formula  space group  method  result
MnO  Pbca  r2SCAN+U  computed minimum direct band gap 1.24 eV
NaLaScTaO6  Pc  DFT (r2SCAN)  computed minimum direct band gap 4.01 eV
BaSrCu2S3  P2_1  hybrid DFT (HSE06)  computed minimum direct band gap 1.83 eV; mass density 4.77 g/cc
Li2CoP4O12  P-1  hybrid DFT (HSE06)  computed minimum direct band gap 5.08 eV; mass density 2.52 g/cc; energy relative to competing phases -4 meV per atom